Co2NiPt3Cu6 [C2/m]; EAM (force field); v_t (polycrystal): 1.934 km s⁻¹; Debye temperature derived from elastic moduli: 281.9 K
InScCdO4 [Imma]; DFT-PBEsol; v_t (polycrystal): 2.839 km s⁻¹; Debye temperature derived from elastic moduli: 400.5 K
Ga4ReMn3Si4 [I4mm]; PET-OMat-S (machine-learned potential); v_t (polycrystal): 3.696 km s⁻¹; Debye temperature derived from elastic moduli: 519.9 K
Ga2AlPN2 [Imm2]; DFT-PBEsol; v_t (polycrystal): 3.985 km s⁻¹; Debye temperature derived from elastic moduli: 551.7 K
CaSr2BaSeS3 [Pm]; PET-OMat-S (machine-learned potential); v_t (polycrystal): 2.776 km s⁻¹; Debye temperature derived from elastic moduli: 297.7 K
LuYF2Cl4 [C2]; PET-MAD-S 1.6 (machine-learned potential); v_t (polycrystal): 2.346 km s⁻¹; Debye temperature derived from elastic moduli: 288.4 K
GaAlCa3As4 [C2]; PET-OMat-S (machine-learned potential); v_t (polycrystal): 2.653 km s⁻¹; Debye temperature derived from elastic moduli: 301.3 K
Pb3SnSe3S [Cm]; DFT-PBEsol; v_t (polycrystal): 1.968 km s⁻¹; Debye temperature derived from elastic moduli: 216.9 K
SrAs2SeS3 [P1]; PET-OMAD-S (machine-learned potential); v_t (polycrystal): 1.308 km s⁻¹; Debye temperature derived from elastic moduli: 146.1 K
B4NP2As [Pmm2]; DFT-PBEsol; v_t (polycrystal): 6.164 km s⁻¹; Debye temperature derived from elastic moduli: 923.7 K
ordered Ba0.75Ca0.25Si2 [R32]; DFT-HSE06; v_t (polycrystal): 3.155 km s⁻¹; Debye temperature derived from elastic moduli: 359.7 K
Ni2La2ON3 [Fmmm]; DFT-PBEsol; v_t (polycrystal): 3.395 km s⁻¹; Debye temperature derived from elastic moduli: 482.9 K